crystal, space group, method, remark, formation energy referenced to the P4/nmm phases of WO₃ and MoO₃ [meV/atom]
MoWO₆, P4mm, WC, doubtful: it includes the strain energy of another functional's geometry, 2.422